Computed values

Q: What does isotropic Eliashberg theory in r²SCAN give for Na2Ba3Pd (space group Cmmm)?
A: The isotropic Migdal–Eliashberg critical temperature is 0.0 K.